Calculated properties

According to DFT (PBEsol), a (001) film of Pd2Ni (about 12 Å thick ({110} on the underlying cubic axes)) has a WF of 4.74 eV. At the r2SCAN+SOC level, the TaNb2Mo5(100) surface in I4/mmm (d_slab = 11.2 Å) shows a WF of 4.51 eV. At the vdW-DF3-opt2 level, the Hf6ZrTi2(10-10) surface in P6/mmm (d_slab = 16.8 Å) shows a WF of 3.69 eV. According to r2SCAN meta-GGA, a (11-20)-oriented slab of LaTaSi3 (≈9-Å-thick layer, indices in the ordered crystal's lattice basis) has a WF of 4.35 eV. At the DFT-LDA level, the Ba3SnCl2(100) surface in Immm (d_slab = 9.5 Å) shows a WF of 1.85 eV. According to DFT (PBEsol), the YZr4Ru5(101) surface in P4/mmm (d_slab = 9.6 Å) has a WF of 3.64 eV. At the DFT-LDA level, the (10-10) surface of NbMn2 in P63/mmc (8.2 Å film) shows a WF of 3.98 eV. At the HSEsol level, the Mo3RuCo2Si3(11-20) surface in P3m1 (d_slab = 3.9 Å) shows a WF of 4.49 eV. According to HSE06 hybrid DFT, the (100) surface of YCo2Si2 in I4/mmm (5.7 Å film) has a WF of 4.03 eV. At the DFT (PBEsol) level, the (10-10) surface of ZrCrGe in P-62m (5.8 Å film) shows a WF of 3.75 eV. At the rVV10 level, a (100)-oriented slab of La2IrGe (ca. 11 Å thick, in the ordered crystal's own setting, outermost La sites occupied by Y) shows a WF of 3.77 eV. At the r2SCAN meta-GGA level, the La3In2Ge(10-10) surface in P-3m1 (d_slab = 18.6 Å) shows a WF of 3.07 eV.